Calculated properties

GeNiPt5Si2(010) surface [Amm2], 5.8 Å thick film; hybrid DFT (HSE06); work function φ: 5.19 eV
AgF6Te(001) surface [Fm-3m], 8.6 Å thick film; DFT-PBEsol; density of electronic states g(E) within roughly 0.2 eV on either side of the Fermi level: 0.279 states/eV per atom
Hf6MoAl [I4/mmm], (100) surface, 11.3 Å film; DFT (LDA); density of electronic states g(E) within roughly 0.2 eV on either side of the Fermi level: 0.932 states/eV per atom
MoS2Te2Zr [P3m1]; rVV10; density of electronic states g(E) within roughly 0.4 eV on either side of the Fermi level: 0.475 states/eV per atom